First-principles data

Zr3Cu4Ge2 (space group P-62m), r2SCAN structure by HSE06 + Boltzmann transport with a constant mean free path (remark: the same calculation in r2SCAN missed its lab check) => weak-field ordinary Hall coefficient at 295 K with the magnetic field along the a axis -12.3 ×10⁻¹⁰ m³/C, weak-field ordinary Hall constant at 295 K for a c-axis field (positive if hole-like) -7.96 ×10⁻¹⁰ m³/C, orientation-averaged normal Hall coefficient at 295 K (low field, negative for n-type conduction) -10.9 ×10⁻¹⁰ m³/C
non-crystalline Ga-Zn oxide of metal composition Ga:Zn = 1:1, O atom (bonded to 3 Ga and 1 Zn at 1.81 to 2.32 Å), quenched structure 1, no defects by r2SCAN with semicore states (remark: such values missed their lab check; a learned potential made the glass) => electric quadrupole coupling constant C_Q of the O-17 nucleus -3.14 MHz
ScAl7N8 (space group Cm, monoclinic), tantalum in an interstitial position (Ta_i), atomically ordered alloy by HSE (remark: a lower state may be missing; this method missed its lab check) => maximum stable charge state 5 e, lowest thermodynamically stable charge state -2 e
HfZrO4 (HZO) (space group Pc, monoclinic), lanthanum-for-zirconium substitution (La_Zr), polar orthorhombic phase, Hf and Zr in alternate (001) planes, charge 0, spin 1/2, about C1 symmetry, nucleus: O with 1 Hf at 2.08 Å, 1 O at 2.08 Å, 1 Zr at 2.12 Å and 1 La at 2.32 Å, with the most spin by HSE (remark: a lower, rearranged state exists) => Fermi contact hyperfine coupling a_iso of ¹⁷O -59.7 MHz, ¹⁷O dipolar hyperfine coupling T (A∥ = a_iso + 2T) -87.0 MHz, ¹⁷O nuclear quadrupole coupling e²Qq/h -9.04 MHz, quadrupolar asymmetry parameter η_Q 0.40, N↑ − N↓ in the atom's Voronoi cell 0.529 electrons, integrated s spin density inside the atomic PAW sphere 0.011 electrons
decomposition of chemisorbed or physisorbed C2H5 to surface-bound C2H4 and H on Al/Ni-terminated NiAl(110) by RPBE//rev-vdW-DF2 => activation energy (E_a) relative to the adsorbed reactant state 0.94 eV
gaseous PtCl4, name: platinum tetrachloride by B2GP-PLYP-D3(BJ)//ωB97X-D3(BJ) (remark: the singlet is spin-contaminated, so the true gap is probably about twice this) => ΔE(triplet → singlet) excluding zero-point energy 0.08 eV
the gas-phase dissociation RuCl2(CO)2 → RuCl2(CO) + CO by B2GP-PLYP-D3(BJ)//ωB97X-D3(BJ) (remark: not checked against measurements) => D_0 1.84 eV
tetragonal ZrO2:Te (P42/nmc, Te at 3.12% of cations), zero pressure, one Zr31TeO64 SQS by HSE (remark: not checked against measurements) => calculated electronic band gap (counting any defect levels) 4.53 eV
fluorinated m-HfO2(-111) with 18.3 F/nm², reaction Hf(CH3CN)2* + 4 F* → Hf vacancy + HfF4(CH3CN)2(g) at a top Hf atom (originally bonded to already come out onto the surface, 6.3 Å from its site, and has 6 F), rebuilt surface geometry, in-plane cell area 1.31 nm² by HSE06-D3(BJ)//r2SCAN+rVV10 (remark: not checked against measurements; the surface has many rebuilt forms, and lower ones may exist; the surface is metastable, as it has a lower form) => energy change on desorption of the etch product 4.19 eV
Heusler Cu2ZrAl (space group Fm-3m, cubic) by RPBE (remark: not checked against measurements) => S_F, summed over both spins 24.2 Å⁻², average Fermi velocity 6.89 ×10⁵ m/s, g(E_F), electronic density of states per atom at the Fermi level 0.342 states/(eV atom)
free-standing SnO2(100) thin film (rutile, P42/mnm, 3 cation layers), adsorbate-free by r2SCAN+rVV10 (remark: not checked against measurements) => ECN of cation layer 1 from each surface, averaged over the two sides 4.9, ECN of cation layer 2 from each surface, averaged over the two sides 6.0
the gas-phase reaction OCHNCO → NCHO + CO by optB88-vdW//PBE0-D3(BJ) (remark: not checked against measurements) => heat of reaction, ΔH, at 298 K 382.4 kJ/mol
β-Si3N4 (space group P63/m), interstitial Si, charge -3, spin 1/2, about C3h symmetry, nucleus: Si with 3 Si at 2.34 Å, part of the defect and with the most spin by PBEsol on HSE06 geometries => N↑ − N↓ in the atom's Voronoi cell 0.607 electrons
GeCl3 + SiH3Cl abstraction channel of the gas-phase GeCl4 + SiH3 reaction by transition-state theory with Eckart tunneling on ωB97M-V//ωB97X-D3(BJ) => log10 of the ratio of reaction rate to collision rate at 100 °C in the high-pressure limit -6.5, log10 of the ratio of reaction rate to collision rate at 200 °C in the high-pressure limit -5.8, log10 of the ratio of reaction rate to collision rate at 300 °C in the high-pressure limit -5.3, log10 of the ratio of reaction rate to collision rate at 400 °C in the high-pressure limit -4.9
O dangling bond on an O with a single Al neighbor near the interface of amorphous Al2O3 on single-layer WSe2, distance from interface 2 into the amorphous Al2O3: 1.2 Å by HSE06+D3(BJ) (remark: one site in one model; one charge is only metastable; the defect moves or rebonds away from this site; this method missed its lab check; includes rebonding) => vertical level above valence band of monolayer WSe2 (charge 0 to -1) 1.42 eV, total mass-weighted displacement, 0/-1 7.4 amu^½ Å
gas-phase electron-impact dissociative ionization SiFBr2I + e⁻ → Br⁺ + SiFBrI + 2e⁻ by ωB97M-V//ωB97X-D3(BJ) (remark: not checked against measurements) => E_th (thermochemical, 0 K) 15.56 eV